{"formula": "SrLaO", "sg": "P-1", "case": "neutral v_La defect (site 2 of 2), 36-atom simulation cell, with respect to the elemental phases", "xc": "PET-OMAD-S (machine-learned potential)", "remark": "doubtful: it relaxed to a cell whose proportions differ from the given one's by over 8%", "E_f [eV]": 3.0}
{"formula": "MnP-type FeAs", "sg": "Pnma", "case": "(001) surface, 5.9 Å film", "xc": "HSE06 hybrid DFT", "remark": "not the ground state; doubtful", "work function [eV]": 5.0}
{"formula": "ScBi3Sb2Te9", "sg": "P3m1", "case": "neutral Cu_i defect, 45-atom simulation cell, with respect to the elemental phases", "xc": "DFT-LDA", "remark": "doubtful: it includes the strain energy of another functional's geometry", "E_f [eV]": 0.4}
{"formula": "RbKNaSb(1 1 0) surface", "sg": "F-43m", "case": "d_slab = 8.6 Å", "xc": "DFT (PBEsol)", "surface energy σ [J/m²]": 0.3}
{"formula": "α-Sn", "sg": "Fd-3m", "case": "Pb substituting for Sn, 1 in 32", "xc": "r2SCAN meta-GGA", "density of electronic states g(E) within roughly 0.4 eV on either side of the Fermi level [states/eV per atom]": 0.068}
{"formula": "SrMg2As2(11-20) surface", "sg": "P-3m1", "case": "d_slab = 17.6 Å", "xc": "TASK", "theoretical lowest direct band-gap energy E_dir [eV]": 2.764}
{"formula": "C2A", "sg": "Fmmm", "case": "Ge_Al defect (4-fold site), substitution level 1/8", "xc": "DFT (PBEsol)", "net μ_spin per cell [μ_B]": 1, "maximum spin magnetic moment on a single atom [μ_B]": 0.171}
{"formula": "disodium peroxide", "sg": "P63/mmc", "case": "neutral He_i defect, 32 atoms per supercell", "xc": "HSE06 hybrid DFT", "theoretical largest energy gap near the Fermi level [eV]": 3.877, "theoretical energy of the lowest unoccupied state relative to the highest occupied state [eV]": 3.877}